Q: What does r²SCAN molecular dynamics give for the recoil ejection of Sr from the surface of bare tetragonal SrTiO3(001), TiO2-ended (21.69 eV Sr recoil perpendicular to and away from the surface, site 1.85 Å below the outermost atom, 12 Sr–O surface bonds, cell area 1.21 nm², 0 K, one run)?
A: The mag. moment on the Sr (atomic spheres, 7.85 fs) is 0.00 μB, the mag. moment on the Sr (atomic spheres, 16.09 fs) is 0.00 μB, the mag. moment on the Sr (atomic spheres, 23.66 fs) is 0.00 μB, the mag. moment on the Sr (atomic spheres, 33.55 fs) is 0.00 μB, the mag. moment on the Sr (atomic spheres, 41.9 fs) is 0.00 μB and the mag. moment on the Sr (atomic spheres, 51.72 fs) is 0.00 μB.